{"compound": "SiO2 layer on the (110) surface of silicon", "system": "Si atom (bonded to 1 H at 1.65 Å and 4 Si at 2.34 to 2.53 Å; bonded to the added H; 4.5 Å into the Si from the interface) at interstitial H (charge -1; 4.5 Å into the Si from the interface) in a stack", "method": "PBEsol ΔSCF on HSE06 geometries", "remark": "atoms' shifts narrowly missed their lab check; one small model of the interface; the frozen core made Si's shifts 12% too large in test molecules", "EB(Si 2p, with defect) − EB(Si 2p, same atom without defect) [eV]": -0.46, "contribution of initial-state effects to the silicon 2p XPS shift compared with the same atom without the defect [eV]": -0.48, "core-hole screening contribution to the Si 2p shift with respect to the same atom in the absence of the defect [eV]": 0.02}